{"compound": "entrance-channel complex of the protolysis NbF₅(g) + CH₃C(O)OH(g) → Nb(CH₃C(O)O)F₄(g) + HF(g)", "system": "multiplicity = 1", "method": "ωB97X-D3(BJ)", "S_rel (298 K, 1 bar, separated reactants as zero) [J/(mol K)]": -163.7, "q_Hirshfeld (first reactant fragment) [e]": -0.20}
{"compound": "cubic Al", "space_group": "Fm3̄m", "system": "A-step kink (close-packed edge, square microfacet) on (111) terraces, from the unreconstructed (15 13 23) vicinal surface, kink spacing 12.8 Å, terrace width 9.3 Å", "method": "RPBE on rescaled PBEsol geometries", "remark": "the same calculation in r2SCAN+rVV10 missed its lab check; not converged with the slab's thickness or the k-mesh", "formation energy per kink [meV]": 56, "average thermal kink spacing estimated at 25 °C for non-interacting kinks [nm]": 1.5, "average thermal kink spacing estimated at 200 °C for non-interacting kinks [nm]": 0.84, "average thermal kink spacing estimated at 400 °C for non-interacting kinks [nm]": 0.65}
{"compound": "reaction Ti(CH3)2Cp2* → Ti(CH3)2(Cp)* + (Cp)* on Si-terminated C54-TiSi2(111) precovered with 8.8 Cl per nm²", "system": "simulation cell of 1.82 nm² in the surface plane", "method": "harmonic transition-state theory on r2SCAN+rVV10//rev-vdW-DF2", "remark": "the same calculation in rev-vdW-DF2 missed its lab check on clean surfaces' barriers; the surface itself rearranges; the layer rearranges into a lower form than its reference; the barrier may be far too high, as the path may not begin at the reactant's lowest pose; counts from the reactant's rearranged layer; the top may be too high, as its layer is in a higher form than the reactant's; may include a further rebuilding of the surface; a lower path may have been missed; only an estimate, as no saddle converged; may be too fast, as any rise to the separated fragments isn't counted", "decadic logarithm of the forward rate coefficient in s⁻¹ at 200 °C": -10.0, "decadic logarithm of the forward rate coefficient in s⁻¹ at 300 °C": -6.0, "decadic logarithm of the forward rate coefficient in s⁻¹ at 400 °C": -3.1}
{"compound": "rearranged form of amorphous Al2O3 with OH, then modified (OH replaced by F: 3.6 per nm²)", "system": "recoil ejection of AlF from the surface, kick along the outward normal to the group AlF as a whole with ligands that it shared with its neighbours, which has 4 Al-O and 1 F-Al bonds to the surface and whose Al lies 2.39 Å below the highest atom, 1.11 nm² cell at 0 K, one trajectory after a recoil of 28.56 eV", "method": "r2SCAN molecular dynamics", "remark": "a learned potential made the glass", "maximum restoring force on AlF [eV/Å]": 6.72, "vertical displacement of AlF at maximum force [Å]": 2.43, "angle of departure from the surface normal as the recoiling AlF comes clear [°]": 19, "E_trans,∥(AlF) on clearing the surface [eV]": 0.43, "internal kinetic energy of AlF at the moment of escape [eV]": 0.44, "Ek(slab) when the AlF gets clear of the surface [eV]": 4.82}